| compound | space group | case | theory | result |
|---|---|---|---|---|
| Cs2CoSiO4 | Cmc21 | spins alternating (001) planes | PBEsol | largest local spin magnetic moment μ<sub>spin</sub> 2.436 μB; E − E(FM start) -5.16 meV per Co atom |
| Ni<sub>2</sub>Ge<sub>3</sub> | P-3m1 | - | PET-OMat-S (machine-learned potential) | G<sub>VRH</sub> 15.53 GPa; VRH-averaged elastic modulus E 44.51 GPa; elastic tensor component C<sub>11</sub> 126.9 GPa; elastic tensor component C<sub>12</sub> 98.38 GPa; elastic tensor component C<sub>13</sub> 98.26 GPa; elastic tensor component C<sub>33</sub> 159.4 GPa |
| hafnium disulfide (HfS<sub>2</sub>) | - | 2D slab | PBE | conduction band minimum below the vacuum level 5.1 eV |
| Li<sub>4</sub>TaBiNb<sub>2</sub>O<sub>12</sub> | R3 | uniaxial strain ε = -1.5% along [0001] | SevenNet-l3i5 (machine-learned potential) | average volume per atom 11 Å3/atom |